Simulation summary

| formula | symmetry | method | remark | result |
|---|---|---|---|---|
| VIrGa | I4mm | hybrid DFT (HSE06) | - | theoretical band gap 0.00 eV |
| MgTiAu2Si2 | P-6m2 | MACE-MPA-0 (machine-learned potential) | without LO-TO splitting | highest-frequency Γ mode without LO–TO splitting 264 cm⁻¹ |